Calculated properties

CdZnO2 [P4/mmm, #123] | SevenNet-l3i5 (machine-learned potential) | highest zone-centre vibration of the computed cell 459.3 cm⁻¹
zinc-blende GaN [F-43m], Pb substituting for Ga, 1 in 16 | MACE-MPA-0 (machine-learned potential) | substitution energy 3.58 eV
TaNbV2Se10 [Cm] | DFT (PBE) (remark: doubtful: it includes the strain energy of another functional's geometry) | energy of formation -0.43 eV/atom
Ti5CN4 [I4/m], W substituting for Ti (next to 2 C and 4 N), 1 in 15 | DFT (PBE) | substitution energy 2.85 eV